Task: estimate the rev-vdW-DF2 result for Co(CH3C(O)CC(CH3)O)(acac) adsorbed on Co/Si-terminated CoSi2(110) (acac: acetylacetonate).
Answer: shortest bond from adsorbate Co to surface Si 2.16 Å, shortest bond from adsorbate Co to surface Co 2.37 Å, shortest bond from adsorbate C to surface Co 2.00 Å, shortest bond from adsorbate C to surface Si 1.92 Å, shortest bond from adsorbate O to surface Si 1.69 Å and longest Co-C bond length within the adsorbate 2.29 Å